Calculated properties

crystal & symmetry & system & theory & remark & result \\
\hline
Sr$_6$Se$_2$Te$_3$S & Cm, #8 & - & r2SCAN & - & average volume per atom 33.6 A^3/atom \\
Ti$_5$TaC$_5$ & P-1, #2 & neutral Ta-on-Ti antisite (Ta$_\text{Ti}$) (site 2 of 3), 33-atom cell & PBEsol & doubtful: it relaxed to a cell whose proportions differ from the given one's by over 8% & electronic density of states near the Fermi level (within about 0.4 eV) 0.360 states/eV per atom \\
Mg2ZrTi & P4mm & - & PBEsol & - & calculated energy gap 0.00 eV \\
NbGe & - & (001) slab, about 10 Å thick, with Ti for the outermost Nb & MS-PBEl & - & electronic density of states near the Fermi level (within about 0.2 eV) 0.592 states/eV per atom \\